Simulation summary

Ti5As3 [Pnma], (100) surface
functional: DFT (r2SCAN)
surface energy: 1.52 J/m²

ZrTa2N [P4/nmm]
functional: DFT (r2SCAN)
ratio of the second-greatest to the greatest of the three principal plasma energies: 1
share of sunlight that a flat surface absorbs: 38 %
transmittance of daylight through a film 10 nm thick: 29 %
plasmonic quality −ε1/ε2 at 633 nm: 0.47
reflectance at 633 nm: 59 %
contrast of the reflectance between polarisations at 633 nm: 12 points

orthorhombic Cs₂Mg₃P₄Sn [Ibam]
functional: G0W0 from r2SCAN (with r2SCAN's spin-orbit coupling added)
calculated least direct gap by G0W0 with spin-orbit coupling: 2.70 eV
calculated excess of the least direct gap over the band gap by G0W0 with spin-orbit coupling: 0.00 eV

monoclinic Ho₅S₅Si [Cm]
functional: DFT (r2SCAN)
density: 6.56 g/cm³
energy above competing phases: 52 meV/atom
states at Fermi level: 0.20 per eV per atom

tetragonal NTi₂ [P4/nmm], spin-orbit: if heavy
functional: linear response in r2SCAN
electron-phonon coupling λ: 0.36

BaAu2SnS4 [C2221]
functional: hybrid DFT (HSE06)
calculated least direct gap: 1.82 eV

honeycomb layered Co₂Na₃O₆Sb
functional: Boltzmann equation in r2SCAN+U
share of the lattice thermal conductivity that is tunnelling between modes at 300 K by the Boltzmann equation in r2SCAN+U: 5.15 %
mean width of the phonons, as a share of their frequency, at 300 K by the Boltzmann equation in r2SCAN+U: 1.93 %

monoclinic BaCuSiTe₃ [Pc]
functional: r2SCAN+rVV10
density: 5.46 g/cm³
energy above competing phases: 14 meV/atom
cohesive energy: 3.90 eV/atom
expt.: BaCuSiTe3 (monoclinic): density 5.444 g/cm³ (from X-ray cell)

triclinic Ag₂CdSeSiTe₃ [P1]
functional: r2SCAN+rVV10
density: 5.76 g/cm³
energy above competing phases: 33 meV/atom
cohesive energy: 3.08 eV/atom

rhombohedral MgSb₂Te₄ [R3̄m]
functional: rev-vdW-DF2
volume: 31.2 Å³ per atom

monoclinic AlO₃Rb₃ [C2/m]
functional: Boltzmann equation in r2SCAN
share of the lattice thermal conductivity that is tunnelling between modes at 300 K by the Boltzmann equation in r2SCAN: 25.00 %
ratio of the best direction's lattice thermal conductivity to the worst's at 300 K by the Boltzmann equation in r2SCAN: 1.69
lattice thermal conductivity in r2SCAN at 300 K in the worst direction: 0.80 W/(m K)
mean width of the phonons, as a share of their frequency, at 300 K by the Boltzmann equation in r2SCAN: 6.00 %
mean lattice thermal conductivity at 300 K by the Boltzmann equation in r2SCAN: 1.04 W/(m K)

cubic Cu₄O₄STe [P2₁3]
functional: DFT (r2SCAN)
energy of formation: -0.68 eV per atom

antiperovskite CCo₃Sn [Pm3̄m], vacancy: C
functional: r2SCAN, with the LDA for the positron
positron lifetime in the perfect crystal: 105 ps

tetragonal Co₅Fe₃ [P4/mmm]
functional: DFT (r2SCAN)
net moment: 2.27 μB per atom

orthorhombic Cs₂Te₃ [Cmc2₁]
functional: a fit to the RPA's screening (on r2SCAN's bands)
inverse range of the screening: 1.06 Å⁻¹

orthorhombic PSc₄Se₃ [Cmmm]
functional: DFT (r2SCAN)
ratio of the second-greatest to the greatest of the three principal plasma energies: 0.94
share of sunlight that a flat surface absorbs: 54 %
transmittance of daylight through a film 10 nm thick: 69 %
plasmonic quality −ε1/ε2 at 633 nm: 0.04
reflectance at 633 nm: 28 %
contrast of the reflectance between polarisations at 633 nm: 8 points

Ba2CuZn [P63/mmc]
functional: vdW-DF3-opt2
energy of formation: -0.16 eV per atom

V2P [Pnma], (101) surface
functional: DFT (r2SCAN)
work function: 4.25 eV

tetragonal AgGaMg₂Te₄ [I4̄2m]
functional: r2SCAN+rVV10
electrons' distance to the next band at their edge: 0.87 eV
holes' least distance to the next band, among the states near their edge: 0.03 eV
hole mass in the lightest direction: 0.73 mₑ
hole mass in the heaviest direction: 0.83 mₑ
distance from the holes' edge to the other spin's: 0.00 eV
holes' distance to the next band at their edge: 0.10 eV

tetragonal O₂SbZr₂ [I4/mmm]
functional: DFT-PBEsol
resistivity at 300 K of a square wire 8 nm wide: 46.1 μΩ cm

Ni7Si3 [C2/m]
functional: DFT (r2SCAN)
bulk modulus: 217 GPa

triclinic Ir₃Ti₄ [P1̄], (010) face
functional: DFT (r2SCAN)
work function: 4.08 eV

monoclinic GeO₄Sr₂ [P2₁/c]
functional: hybrid DFT (HSE06)
calculated band gap: 5.48 eV

orthorhombic Bi₃In₃La₂ [Pmmm]
functional: r2SCAN+rVV10
mean ε2 of the transitions between bands from 800 to 2500 nm: 56.2
mean absorption of a small sphere in water from 700 to 1350 nm: 3.03 μm² per μm³
mean absorption of a small sphere in water from 400 to 700 nm: 15.8 μm² per μm³